| Formula | Symmetry | System | Functional | Remark | Surface energy per unit area [J/m^2] |
|---|---|---|---|---|---|
| rock-salt InSe | - | (001) facet, film thickness 11.6 Å | vdW-DF-cx | doubtful: it includes the strain energy of another functional's geometry | 0.39 |
| monoclinic Au2 Rh1 Sr8 | No. 12 | (110) facet, film thickness 7.6 Å | PET-MAD-S 1.6 (machine-learned potential) | - | 0.50 |